Simulation summary

[HSE06 hybrid DFT] V_Ge near the interface of Si0.5Ge0.5 grown pseudomorphically on Si(001), 3.5 Å into the Si0.5Ge0.5 from interface 1, at a site bonded to 2 Ge + 2 Si, Fermi level at the VBM of Si0.5Ge0.5, against Ge (remark: one site in one model; a nearby site is lower; a lower state of another sort isn't counted; not checked against measurements): formation energy, charge state 0 = 3.23 eV
[r2SCAN+rVV10//rev-vdW-DF2] reaction 2 Al(CH3CH(CH2)CH3)3(g) + 1/2 [RhCl(PF3)2]2(g) → RhAl(s) + Al(CH3CH(CH2)CH3)2Cl(g) + 4 CH3C(CH2)CH3(g) + 2 PF3(g) + 2 H2(g) (remark: this method missed its lab check, putting depositions too far uphill): ZPE-uncorrected reaction energy (electronic energies only) = 1.20 eV, Gibbs reaction energy at 200 °C, all gases at 1 bar each = -4.23 eV, Gibbs reaction energy at 300 °C, all gases at 1 bar each = -5.21 eV, Gibbs reaction energy at 400 °C, all gases at 1 bar each = -6.18 eV
[r2SCAN+rVV10] pseudomorphic V on clean W-terminated WC(0001), film thickness of 3 monolayers: electronic work function (EWF) = 3.71 eV, minimum first-layer–substrate W distance = 2.61 Å, net atomic charge from Bader analysis, per first-layer atom = 0.32 e, unsigned Hirshfeld spin moment per atom in the outermost layer = 2.19 Bohr magnetons, surface-layer d-band centre with respect to the Fermi level = 0.70 eV
[HSE06 hybrid DFT] silicon (Si), complex formed by F in an interstitial position and As on a lattice site, charge +1, spin 1/2, about Cs symmetry, nucleus: Si with 4 Si at 2.34 to 2.36 Å, 5.51 Å from the atom with the most spin, mean of 2 alike (remark: this charge is never the stable one; probably depends on the cell's size): net spin within the atom's Voronoi cell = 0.012 electrons, s-orbital spin population in the atom's PAW sphere = 0.003 electrons, local p-channel spin population (PAW-sphere projection) = 0.004 electrons
[RPA@PBEsol//r2SCAN+rVV10] HfCl4 adsorbate on NH2-modified α-cristobalite SiO2(101) (NH2: 4.9 nm⁻²), adsorbed as the whole molecule, 0.61 per square nanometre (remark: not checked against measurements; the surface is metastable, as it has a lower form): binding energy to the surface (negative if bound) = -1.51 eV
[r2SCAN meta-GGA] a-InGaZnO4 cooled at a rate of 3 × 10¹² K/s, O atom (bonded to 1 In and 2 Ga; 2.76 Å from the defect) at an O vacancy holding one H (charge -1; as H on metal; the missing O was bonded to 3 In; nearest metals In at 1.6 Å, In at 2.1 Å, In at 2.2 Å, Ga at 2.9 Å and Ga at 3.5 Å) (remark: such values missed their lab check; a learned potential made the glass; metals trap two of the electrons, and in HSE06 such forms are almost never as stable as charge +1): ¹⁷O NMR quadrupolar coupling parameter C_Q = 4.84 MHz, asymmetry parameter η of the electric field gradient tensor = 0.44
[r2SCAN meta-GGA] vacancy-compensated Zr-doped GaN in the layered hexagonal phase, kept flat, with 6.25% Zr and 2.08% vacancies per cation site, cell and ions relaxed to zero stress, single Ga44Zr3N48 SQS cell (remark: not checked against measurements): cell length a = 3.324 Å, unit-cell edge c = 4.784 Å
[DFT (PBEsol)] monoclinic (P21/c) ZrO2 with Si on 6.25% of the cation sites, clamped to the polar phase's (111) plane at -1% biaxial strain, in its own lowest orientation, one quasi-random Zr30Si2O64 cell (remark: not checked against measurements; the monoclinic phase is strongly distorted; linear only in small fields): average clamped static dielectric constant = 25.8, clamped out-of-plane static permittivity, long axis ≈55° and twofold axis ≈55° from the film normal, normal within its acute angle = 22.9, smallest principal static relative permittivity, strain-clamped = 18.0, intermediate principal value of the clamped static dielectric tensor = 25.1, largest principal low-frequency dielectric constant, clamped (fixed strain) = 34.2
[rev-vdW-DF2//r2SCAN+rVV10] a-Si3N4 with 4.3 NH2/nm² and 4.3 NH/nm², reaction N-[C4H8O]* + Ru(EtCp)2 → N-Ru(EtCp)* + [C4H8O]EtCp* (Ru(EtCp)2 = bis(ethylcyclopentadienyl)ruthenium) at a full inhibitor layer of butanal (bound by butanal → C4H8O*; 0.9 per nm²), 1.16 nm² supercell (remark: not checked against measurements; a structure isn't fully relaxed; from a constrained structure, not a true saddle; its edge-sharing tetrahedra may be unusually reactive; one patch of a glass that a learned potential made; the slab has a lower form): apparent activation energy relative to the separated reactants = 4.70 eV, ΔE‡ (from the adsorbed state) = 5.66 eV
[optB88-vdW//r2SCAN+rVV10] clean W(110), reaction [CH2O]* + Hf(MeCp)2Me(OMe) → Me* + [CH2O]Hf(MeCp)2(OMe)* (Hf(MeCp)2Me(OMe) = methoxo(methyl)bis(methylcyclopentadienyl)hafnium) at a full inhibitor layer of trimethoxy(propyl)silane (bound by Si(nPr)(OMe)3 → SiC5H13O2* + CH2O* + ½ H2; 2.0 per nm²), 1.48 nm² supercell (remark: not checked against measurements): E(adsorbed products) − E(separated reactants) = -0.21 eV
[RPBE//rev-vdW-DF2] reaction Ru(CH3NC(CH2)NCH3)(Me-amd)(CO)2* → Ru(Me-amd)(CO)2* + CH3NC(CH2)NCH3* on Ru(10-11), Me-amd: N,N'-dimethylacetamidinate (remark: this method puts whole depositions too far uphill): ΔE_rxn (species adsorbed separately) = -1.30 eV
[vdW-DF2] BH3/NiSi(010), clean surface, Pnma setting (b shortest), adsorbed as the whole molecule, 0.89 per square nanometre (remark: not checked against measurements; the thin slab distorts; counts from the monomer, though the vapour can be largely dimers; the surface is metastable, as it has a lower form): binding energy to the surface (negative if bound) = -0.80 eV